Simulation summary

According to DFT-PBE, the (11-20) surface of ordered NaLiTe0.5Se0.5 (R3m, no. 160) (film thickness 11.8 Å) (remark: doubtful: it includes the strain energy of another functional's geometry) has a surface energy of 0.27 J/m2.
According to PET-MAD-S 1.6 (machine-learned potential), the (11-20) surface of ordered Cd0.5Zn0.5Se (P3m1, no. 156) (film thickness 6.2 Å) has a surface energy of 0.35 J/m2.
At the DFT-PBEsol level, the (110) surface of chalcopyrite AgInS2 (I-42d, no. 122) (film thickness 8.2 Å) shows a surface energy of 0.42 J/m2.
According to BLYP, the (11-20) surface of LuYO3 (P3m1) (3.6 Å film) (remark: doubtful: it includes the strain energy of another functional's geometry) has a surface energy of 1.08 J/m2.
According to DFT-PBEsol, the (110) surface of CoNiSi2 (Pmc2_1, no. 26) (film thickness 11.0 Å) (remark: doubtful: it includes the strain energy of another functional's geometry) has a surface energy of 2.00 J/m2.
At the DFT-PBE level, the (11-20) surface of ScAlP2 (P3m1) (8.0 Å film) (remark: doubtful: it includes the strain energy of another functional's geometry) shows a surface energy of 0.73 J/m2.
At the DFT-PBE level, the (010) surface of ScNbSiGe (Pmc2_1, no. 26) (film thickness 15.5 Å) (remark: doubtful: it includes the strain energy of another functional's geometry) shows a surface energy of 2.02 J/m2.
According to DFT (LDA), the (111) surface of RuAg2 (Fm-3m, no. 225) (film thickness 10.8 Å) (remark: doubtful: it includes the strain energy of another functional's geometry) has a surface energy of 1.10 J/m2.
At the SevenNet-l3i5+D3(BJ) (machine-learned potential) level, the (100) surface of In3PAs2 (C2, no. 5) (film thickness 12.6 Å) shows a surface energy of 0.72 J/m2.
According to DFT-r2SCAN, the (100) surface of Ni3IrGe2Si2 (I4mm, no. 107) (film thickness 11.6 Å) (remark: doubtful: it includes the strain energy of another functional's geometry) has a surface energy of 1.10 J/m2.
According to DFT-PBE, the (11-20) surface of ordered Ga0.5Al0.5Sb0.25As0.75 (R3m, no. 160) (film thickness 8.3 Å) has a surface energy of 0.54 J/m2.
At the PET-OMat-S (machine-learned potential) level, the (100) surface of NbAs (I4_1md, no. 109) (film thickness 5.2 Å) shows a surface energy of 2.17 J/m2.